Calculated properties

MgCd₂Hg₂Te₅ (Imm2), (010) surface plane, 6.9 Å film | MACE-MPA-0 (machine-learned potential) | specific surface energy: 0.17 J m⁻²
LaCrSe3 (Pnma), (010) surface, 7.9 Å film | HSE06 (remark: doubtful: it includes the strain energy of another functional's geometry) | specific surface energy: 0.77 J m⁻²
TaRu (Cmmm), (110) surface plane, 9.0 Å film | HSEsol (remark: doubtful: it includes the strain energy of another functional's geometry) | specific surface energy: 2.41 J m⁻²
Ca₂AuGa (Amm2), (010) surface plane, 8.2 Å film | PBEsol | specific surface energy: 0.79 J m⁻²
LaCoZn (P-62m), (10-10) surface, 12.1 Å film | optPBE-vdW (remark: doubtful: it includes the strain energy of another functional's geometry) | specific surface energy: 1.28 J m⁻²
Sc₃Te₄ (C2/m), (001) surface plane, 18.8 Å film | r2SCAN+D3(BJ)-ATM (remark: doubtful: it includes the strain energy of another functional's geometry) | specific surface energy: 1.09 J m⁻²
MgZn₃Se₃Te (R3m), (11-20) surface plane, 4.1 Å film | PBEsol | specific surface energy: 0.31 J m⁻²
Cs₂TeCl₄Br₂ (I4/mmm), (100) surface plane, 3.8 Å film | HISS (remark: doubtful: it includes the strain energy of another functional's geometry) | specific surface energy: 0.09 J m⁻²